Calculated properties

Q: What does r2SCAN+rVV10 give for the etch step (*O)2SiF2 + HF(g) + H2O(g) → (*O)SiF3 + *OH + H2O(g) (HF breaking the Si-O back bond, with H2O as the proton's relay; once the site has reacted with 2 HF) on bare (0001) surface of α-quartz SiO2, capped by siloxane (Si–O–Si) bridges (periodic slab with a lateral area of 1.44 nm²)?
A: The Si-F distance at the transition state (a bond that the reaction forms) is 1.70 Å, the transition-state O-H distance, shorter of the two bonds made is 1.05 angstrom, the transition-state O-H distance, longer of the two bonds made is 2.04 angstrom, the fluorine–hydrogen separation in the transition state for the bond that breaks is 1.38 angstrom, the oxygen–hydrogen separation in the transition state for the bond that breaks is 0.98 angstrom and the silicon–oxygen separation in the transition state for the bond that breaks is 1.74 angstrom.

Task: estimate the r2SCAN+rVV10 result for the etch step (*N)SiF3 + CHF3(g) → *N(CHF2) + SiF4(g) (CHF3 breaking the last Si-N back bond; once the site has reacted with 2 HF) on amorphous Si3N4 with surface concentrations [F] = 4.3 nm⁻² and [NH] = 4.3 nm⁻² (reacting Si initially has nearest neighbors F at 1.57, 1.58 and 1.58 Å and N at 1.67 Å and loses its bond to the one at 1.67 Å, 1.16 nm² cell) (remark: one patch of a glass that a learned potential made; one site of one small amorphous model; the surface is metastable, as it has a lower form).
Answer: Si-F distance at the transition state (a bond that the reaction forms) 1.67 Å, N-C distance at the transition state (a bond that the reaction forms) 2.60 Å, fluorine–carbon separation in the transition state for the bond that breaks 2.79 angstrom and silicon–nitrogen separation in the transition state for the bond that breaks 1.80 angstrom